Formula; Space group; Theory; Density of states within about 0.2 eV of the Fermi level [states/eV per atom]; Mean Fermi velocity [10⁵ m/s]; Drude plasma energy (mean over directions) [eV]; Drude plasma energy (in the basal plane) [eV]; Drude plasma energy (along c) [eV]; Resistivity times mean free path, ρλ (mean over directions) [10⁻¹⁶ Ω m²]
HfTaCN; P3m1; r2SCAN; 0.178; 4.924; 3.561; 2.975; 4.510; 23.00